First-principles data

1. low-density a-InGaZnO₄ (ρ = 5.24 g/cm³), O atom (neighbours Zn at 1.84 Å (which has 4 O), In at 2.09 Å (5 O), In at 2.14 Å (5 O); 2.79 Å from the defect) at an O vacancy (charge +2; the missing O was bonded to 1 Ga and 3 Zn; nearest metals Zn at 1.8 Å, Ga at 2.0 Å, Zn at 2.8 Å, Zn at 2.8 Å and In at 3.5 Å): DFT (r2SCAN) (remark: such values missed their lab check; a learned potential made the glass; includes a lasting rearrangement of the glass) quadrupole coupling C_Q of ¹⁷O -2.69 MHz, field-gradient asymmetry η 0.57